First-principles data

LaSi on top of InAlAs2(110)
functional: r²SCAN
interface energy: -0.529 J/m²

Au on top of ZnS(110)
functional: r²SCAN
interface energy: 1.05 J/m²

Ti on top of AlSb(110)
functional: r²SCAN
interface energy: 0.0741 J/m²

Li on CdSe(0001)
functional: r²SCAN
interface energy: -3.94 J/m²

interface between gold and osmium
functional: r²SCAN
interface energy: 1.50 J/m²
work of separation: 2.59 J/m²

YAs on top of CdZnTe2(110)
functional: r²SCAN
interface energy: 0.707 J/m²

In on GaP(110)
functional: r²SCAN
interface energy: 0.409 J/m²

Ti5Si3 on top of Ga2AsP(001)
functional: r²SCAN
interface energy: 0.367 J/m²

Sc on top of Si(110)
functional: r²SCAN
interface energy: -2.18 J/m²

MoSi2 on CdS(000-1)
functional: r²SCAN
interface energy: 1.57 J/m²

Ru on top of Si(110)
functional: r²SCAN
interface energy: -0.0323 J/m²

Dy on InAlP2(001)
functional: r²SCAN
interface energy: -2.91 J/m²